Calculated properties

[r²SCAN] monoclinic thallium cobalt chromium selenide (Tl2CoCr2Se6) (#12): resistivity × MFP, worst axis = 65.3 ×10⁻¹⁶ Ω m², spin polarization of the current = 31 %
[r²SCAN] BaCaMg2 (P4/mmm): resistivity × MFP, worst axis = 20.7 ×10⁻¹⁶ Ω m²
[r²SCAN] κ-Zr9Mo4Ni: resistivity × MFP, worst axis = 29.3 ×10⁻¹⁶ Ω m²
[r²SCAN] triclinic cerium platinum antimonide (CePt5Sb) (#2): resistivity × MFP, worst axis = 55.3 ×10⁻¹⁶ Ω m²
[r2SCAN+U] orthorhombic Ni3O2(BO3) (#55): resistivity × MFP, worst axis = 201 ×10⁻¹⁶ Ω m², spin polarization of the current = 100 %
[r²SCAN] tetragonal intermetallic YAg2 (#139): resistivity × MFP, worst axis = 17.6 ×10⁻¹⁶ Ω m²
[r²SCAN] orthorhombic palladium gold boride (Pd8Au2B) (#44): resistivity × MFP, worst axis = 18.1 ×10⁻¹⁶ Ω m²
[r²SCAN] Y4RhBi (P21/m): resistivity × MFP, worst axis = 42.2 ×10⁻¹⁶ Ω m², spin polarization of the current = -1 %
[r²SCAN] Co3Ir (Pmmn): resistivity × MFP, worst axis = 10.7 ×10⁻¹⁶ Ω m², spin polarization of the current = 29 %
[r²SCAN] orthorhombic titanium iron boride (Ti3FeB7) (#63): resistivity × MFP, worst axis = 23.9 ×10⁻¹⁶ Ω m²
[r²SCAN] orthorhombic intermetallic CsHg2 (#74): resistivity × MFP, worst axis = 35.8 ×10⁻¹⁶ Ω m²
[r²SCAN] LaPt2In5 (Immm): resistivity × MFP, worst axis = 26.4 ×10⁻¹⁶ Ω m²
[r²SCAN] monoclinic intermetallic Ca2La3Pt2 (#12): resistivity × MFP, worst axis = 48.0 ×10⁻¹⁶ Ω m²
[r²SCAN] monoclinic intermetallic La2Cu2Al3 (#12): resistivity × MFP, worst axis = 24.0 ×10⁻¹⁶ Ω m²
[r²SCAN] orthorhombic copper titanium sulfide (Cu2TiS4) (#74): resistivity × MFP, worst axis = 221 ×10⁻¹⁶ Ω m²
[r²SCAN] Cu2GaAl (Pmmn): resistivity × MFP, worst axis = 19.9 ×10⁻¹⁶ Ω m²
[r²SCAN] orthorhombic intermetallic CaIrZn4 (#51): resistivity × MFP, worst axis = 31.8 ×10⁻¹⁶ Ω m²
[r²SCAN] hexagonal intermetallic Ca2MgAg3 (#194): resistivity × MFP, worst axis = 15.8 ×10⁻¹⁶ Ω m²
[r²SCAN] Pt9In2Ga (P4/mmm): resistivity × MFP, worst axis = 17.0 ×10⁻¹⁶ Ω m²
[r²SCAN] hexagonal intermetallic ZrRhSn (#189): resistivity × MFP, worst axis = 235 ×10⁻¹⁶ Ω m²
[r²SCAN] rhombohedral intermetallic Y2Co15Cu2 (#166): resistivity × MFP, worst axis = 16.3 ×10⁻¹⁶ Ω m², spin polarization of the current = 76 %
[r²SCAN] rhombohedral intermetallic Y3MgAu4 (#166): resistivity × MFP, worst axis = 19.6 ×10⁻¹⁶ Ω m²
[r²SCAN] orthorhombic palladium sulfide (Pd3S) (#63): resistivity × MFP, worst axis = 60.8 ×10⁻¹⁶ Ω m²
[r²SCAN] orthorhombic lanthanum copper silicide (La4Cu3Si) (#25): resistivity × MFP, worst axis = 167 ×10⁻¹⁶ Ω m²